Task: estimate the r²SCAN+rVV10 result for C8H3Cl3N2O2 (No. 2).
Answer: mean Bader basin volume (C) 8.4 Å³, mean Bader basin volume (H) 2.3 Å³, mean Bader basin volume (O) 15.8 Å³, mean Bader basin volume (N) 18.9 Å³ and mean Bader basin volume (Cl) 28.1 Å³

Q: What does r²SCAN+rVV10 give for LaMgBi2 (P4/mmm)?
A: The permittivity at 633 nm (ε1) is -2.9 and the permittivity at 633 nm (ε2) is 7.2.

Task: estimate the r²SCAN result for WYN3 (No. 40).
Answer: shear modulus 67.2 GPa, Young's modulus 173 GPa, Poisson ratio 0.28, density 7.07 g/cm³, hydrostatic bulk modulus 127 GPa and universal anisotropy index 0.87

Q: What does r²SCAN give for InZnAg2Ca (No. 44)?
A: The elastic constant (C11) is 51.5 GPa, the elastic constant (C12) is 50.5 GPa, the elastic constant (C13) is 56.6 GPa, the elastic constant (C22) is 87.4 GPa, the elastic constant (C23) is 56.5 GPa and the elastic constant (C33) is 95.7 GPa.